Q: What does HSE06 give for BaRh3Ga2 (P6/mmm) (remark: doubtful: differences from other cells or methods may come from unequal k-meshes, smearings or other settings)?
A: The N(E) within ~0.2 eV of EF is 0.293 states/eV per atom.